DFT results

Sc4GaC2Sb (space group P-6m2), neutral Sb vacancy, 32-atom cell, from the pure elements; hybrid DFT (HSE06) (remark: doubtful: it includes the strain energy of another functional's geometry); defect formation energy 1.50 eV
tetragonal InGa2Al2N5 (space group I4mm), neutral Al antisite on the Ga site (AlGa) (6-fold site), 50 atoms per supercell, pure elements as reference; DFT (LDA) (remark: doubtful: it includes the strain energy of another functional's geometry); defect formation energy -2.51 eV
kesterite Cu2ZnSnS4, neutral vacancy on the Sn sublattice (VSn), 32 atoms per supercell, pure elements as reference; PET-OMat-S (machine-learned potential); defect formation energy 3.13 eV
monoclinic Sc6InAlN8 (space group Cm), neutral vacancy on the Sc sublattice (VSc) (site 4 of 6), 32 atoms per supercell, pure elements as reference; DFT (PBEsol); defect formation energy 9.30 eV
cubic Nb6PtGe (space group Pm-3), neutral vacancy on the Ge sublattice (VGe), 32 atoms per supercell, pure elements as reference; r²SCAN+SOC; defect formation energy 3.72 eV
GaAlS2Se (space group Cm), neutral Al vacancy, 30-atom cell, from the pure elements; TM (remark: doubtful: it includes the strain energy of another functional's geometry); defect formation energy 4.94 eV
orthorhombic MnNiGe (space group Pnma), neutral Ge-on-Mn antisite, 24-atom cell, from the pure elements; r²SCAN+rVV10 (remark: doubtful: it includes the strain energy of another functional's geometry); defect formation energy 2.32 eV
tetragonal La2ScAg (space group P4mm), neutral Ag antisite on the Sc site (AgSc), 32 atoms per supercell, pure elements as reference; hybrid DFT (HSE06) (remark: doubtful: it includes the strain energy of another functional's geometry); defect formation energy 0.14 eV
rhombohedral ScGa3Al2N6 (space group R3), neutral vacancy on the Al sublattice (VAl) (site 1 of 2), 48 atoms per supercell, pure elements as reference; SevenNet-0 (machine-learned potential); defect formation energy 8.53 eV
hexagonal Nb4InGaC2 (space group P-6m2), neutral vacancy on the C sublattice (VC), 32 atoms per supercell, pure elements as reference; TM (remark: doubtful: it includes the strain energy of another functional's geometry); defect formation energy 2.77 eV
hexagonal Mo4Cr3 (space group P6/mmm), neutral vacancy on the Cr sublattice (VCr), 28-site supercell, μ_Cr at the Cr-rich limit; DFT (PBEsol); defect formation energy 2.74 eV
Li3AlGa2O6 (space group Cm), neutral O vacancy (site 3 of 4), 36-atom cell, from the pure elements; MS-PBEl (remark: doubtful: it includes the strain energy of another functional's geometry); defect formation energy 4.93 eV